Calculated properties

Formula, Space group, Case, Theory, Remark, Result
(101)-oriented La2Ni2O5 surface, No. 84, thickness t = 8.3 Å, PBEsol+U, doubtful: it includes the strain energy of another functional's geometry, surface energy 1.4 J/m²
YFBr2, -, "neutral F vacancy in a sheet, 36-atom cell", HSE12s, -, electron affinity 3.3 eV
Ir5Pt, P4/mmm, "(110) surface, 7.7 Å film", r2SCAN+SOC, -, work function 5.6 eV
(110)-oriented In2Ir surface, No. 225, thickness t = 11.2 Å, v2-sregTM, doubtful, density of states within about 0.2 eV of the Fermi level 0.460 states/eV per atom
(110)-oriented CoPdTiZr surface, No. 99, thickness t = 8.3 Å, MS-PBEl, doubtful: it includes the strain energy of another functional's geometry, surface energy 1.7 J/m²
(11-20)-oriented AlOZr6 surface, No. 148, thickness t = 4.2 Å, r2SCAN+SOC, -, density of states within about 0.2 eV of the Fermi level 1.129 states/eV per atom
FeCo3Pd2, P-3m1, -, PBEsol, -, lowest optical phonon at the zone centre (negative if imaginary) -75.67 cm⁻¹
(010)-oriented CoHfNbSi2 surface, No. 12, thickness t = 7.6 Å, PBEsol, -, work function 4.5 eV
Al3Ba3Ga2, No. 194, "Li incorporated on the Ga sublattice (Li(Ga)), site fraction 1/8", PBEsol, -, density of states within about 0.4 eV of the Fermi level 0.507 states/eV per atom
(010)-oriented B4Co2Ta surface, No. 71, thickness t = 7.8 Å, r2SCAN, -, work function 5.0 eV
UFeGa, P-62m, -, r2SCAN, doubtful, volume 17 Å³ per atom
Br2Cl4Cs2S, No. 139, -, PBEsol, -, hole mass (harmonic mean over directions) 2.066 m_e; shear modulus (Hill average) 6.71 GPa; Young's modulus (Hill average) 16.92 GPa; elastic constant C11 23.03 GPa; elastic constant C12 5.90 GPa